First-principles data

DFT (r2SCAN) predicts that orthorhombic Ca₂MnAs₂ [Cmc2₁] (at T = 600 K) has a wavenumber below which vibrational modes carry 50% of the heat current of 51 cm-1 and a wavenumber below which vibrational modes carry 90% of the heat current of 127 cm-1.
DFT (r2SCAN) predicts that rhombohedral BiMg₂ScO₆ [R3] (at T = 600 K) has a wavenumber below which vibrational modes carry 50% of the heat current of 63 cm-1 and a wavenumber below which vibrational modes carry 90% of the heat current of 126 cm-1.
DFT (r2SCAN) gives triclinic sodium orthoplumbate (Na₄PbO₄) [P1̄] (at T = 300 K) a wavenumber below which vibrational modes carry 50% of the heat current of 39 cm-1 and a wavenumber below which vibrational modes carry 90% of the heat current of 145 cm-1.
r2SCAN+rVV10 gives rhombohedral KSmSe₂ [R3̄m] (at T = 300 K) a wavenumber below which vibrational modes carry 50% of the heat current of 65 cm-1 and a wavenumber below which vibrational modes carry 90% of the heat current of 133 cm-1.
DFT (r2SCAN) gives monoclinic CaLaMgAl₂Si₃O₁₂(OH) [P2₁/m] (at T = 300 K) a wavenumber below which vibrational modes carry 50% of the heat current of 74 cm-1 and a wavenumber below which vibrational modes carry 90% of the heat current of 363 cm-1.
r2SCAN+rVV10 predicts that orthorhombic ZrGeSeS₃ [Cmc2₁] (at T = 600 K) has a wavenumber below which vibrational modes carry 50% of the heat current of 59 cm-1 and a wavenumber below which vibrational modes carry 90% of the heat current of 137 cm-1.
r2SCAN+U gives Mg2NiO3 [P-3m1] (at 600 K) a wavenumber below which vibrational modes carry 50% of the heat current of 135 cm-1 and a wavenumber below which vibrational modes carry 90% of the heat current of 371 cm-1.
r2SCAN+U gives o-erbium manganite (at T = 300 K) a wavenumber below which vibrational modes carry 50% of the heat current of 64 cm-1 and a wavenumber below which vibrational modes carry 90% of the heat current of 372 cm-1.
DFT (r2SCAN) gives black dioptase (copper metasilicate) (at T = 600 K) a wavenumber below which vibrational modes carry 50% of the heat current of 56 cm-1 and a wavenumber below which vibrational modes carry 90% of the heat current of 178 cm-1.
DFT (r2SCAN) gives orthorhombic Sc(TeO₃)F [Pnna] (at T = 300 K) a wavenumber below which vibrational modes carry 50% of the heat current of 67 cm-1 and a wavenumber below which vibrational modes carry 90% of the heat current of 331 cm-1.
r2SCAN+rVV10 gives Rb2HgSnTe4 [I-42m] (at 300 K) a wavenumber below which vibrational modes carry 50% of the heat current of 21 cm-1 and a wavenumber below which vibrational modes carry 90% of the heat current of 63 cm-1.
r2SCAN+rVV10 gives wurtzite CdS [P63mc] (at 300 K) a wavenumber below which vibrational modes carry 50% of the heat current of 40 cm-1 and a wavenumber below which vibrational modes carry 90% of the heat current of 78 cm-1.